ωB97M-V/SMD//B3LYP-D4 gives the third transition state in the aqueous cleavage of the Ge-O bond of Ge(OH)3-OGe(OH)3 (a cluster model of GeO2) by oxalic acid (3 further explicit waters, etchant at 1 mol/L, associative path; at this point: Ge-O forms and H transfer) a WBI of the Ge–O bond to the leaving group of 0.66, a central Ge atomic charge (IAO) of 1.72 e, an IAO partial charge of the leaving oxygen atom of -0.94 e and a WBI of the forming Ge–O bond of 0.17.